Calculated properties

oxidation of the Si–H bond in SiH(OH)2-H by HO2⁻ in water, 3 further explicit waters, etchant at 1 mol/L, multistep oxidation
functional: ωB97M-V/SMD//B3LYP-D4
remark: this method missed its lab check; probably too high, as this functional overestimates saddles with a long O-O bond
E_el(TS2) − E_el(separated reactants) for H-O bond formation, Si-H and O-O bond cleavage and H transfer: -5.5 kJ/mol